DFT results

When TlCl (Cmcm, No. 63) is calculated with optB86b-vdW, the ΔEf is -1.1 eV atom⁻¹. Experimentally, TlCl (cubic, Pm-3m) has a formation enthalpy of -204 kJ/mol (298 K). We ran r2SCAN+U on TlV₄O₁₀ (C2/m, No. 12) and found that its ΔEf is -2.2 eV atom⁻¹. We ran DFT (r2SCAN) on AlB2-type NbB₂ (P6/mmm, No. 191) and found that its ΔEf is -0.8 eV atom⁻¹. Measurements on it find a formation enthalpy of -246.9 kJ/mol (hexagonal). We ran DFT (r2SCAN) on Y16Zr15SnO56 (R-3m) and found that its ΔEf is -3.7 eV atom⁻¹.